First-principles data

Formula; Case; Theory; Remark; ¹⁷O A-tensor eigenvalue of smallest magnitude [MHz]; Intermediate-magnitude principal value of the ¹⁷O hyperfine tensor [MHz]; Largest-magnitude principal value of the ¹⁷O hyperfine tensor [MHz]; Core spin-polarisation contribution to A_iso(¹⁷O) [MHz]
alpha-alumina; Y_Al-Ga_Al associate, charge -1, spin 1/2, about C1 symmetry, nucleus: O with 3 Al at 1.82 to 2.01 Å, 2.27 Å from the atom with the most spin; HSE06 hybrid DFT; this charge is never the stable one; -70.2; -70.4; -96.0; 5.73